We ran r²SCAN+rVV10 on the reaction Si-F + HF → Si-F + HF of one molecule with one Si-F bond in Si$_{36}$F$_8$O$_{68}$ model of FSG (SiOF) containing 7 atom % F (at one 1.58 Å bond picked as typical, with the attacked Si bonded to F at 1.58, O at 1.60, O at 1.60 and O at 1.61 Å, and the leaving F to 1 Si, with the molecule beside it, before it reacts) (remark: the glass is a bond-switching model) and found that its d(Si–F) between the attacked and leaving atoms is 1.61 Å, its separation between the Si under attack and the incoming molecule's F is 3.33 Å, its d(F_molecule–H_transferred) is 0.94 Å and its interatomic distance between the departing F and the migrating H is 1.76 Å.